V3Mo3Sb2 [R32], (11-20) surface, ending in 2 Mo over VMo | DFT-r2SCAN | work function: 4.1 eV
monoclinic hafnia, Sr-Sr pair (Sr_Hf–Sr_Hf) | DFT-HSE06 | binding energy (positive if they attract) (Sr_Hf(-2) + Sr_Hf(-2) → Sr_Hf–Sr_Hf(-4)): -0.69 eV
beta-Ga2O3 [C2/m], Fe on Ga's site next to S on O's site | DFT-HSE06 (remark: Fe_Ga–S_O(+6) may not be converged; the host may rearrange around Fe_Ga–S_O(+6); shallow levels aren't counted) | highest stable charge: 6 e
Pd2Ge0.476As0.524 [P-62m, #189], substitutionally disordered alloy | DFT-r2SCAN | volume: 15 Å³ per atom
ScAuSi (10-10) [P-6m2, #187], Au-terminated, with Sc beneath | DFT-r2SCAN | work function: 5.0 eV
double perovskite barium manganese tungstate, Mn/W site exchange, charge: 0 | r²SCAN+U | energy to exchange two nearby atoms: 3.29 eV
BaSrAs2 (11-20) [P-62m, #189], Sr-terminated, with 2 Sr beneath, from the bulk band edges | DFT-HSE06 | electron affinity: 1.4 eV
Cd3ZnTe4 [I-42m, #121], Cd monovacancy (V_Cd), 2a position with (x, y, z) = (0, 0, 0) | DFT-HSE06 | transition level above valence band (+2/0): 0.32 eV | transition level below conduction band (+2/0): 1.39 eV